DFT results

two-Si-backed N dangling-bond trap near the Si<sub>3</sub>N<sub>4</sub>-on-Si(001) interface, 1.6 Å into the amorphous Si3N4 from interface 2, total charge -1, reaction: N-H → bare N + H in a nearby bond; DFT-HSE06 (remark: one path at one site in one model; the bonds that change differ from those named; the products have a lower arrangement; not checked against measurements); energy of the final state relative to the neutral passivated site alone and an electron at the conduction edge of Si: 2.65 eV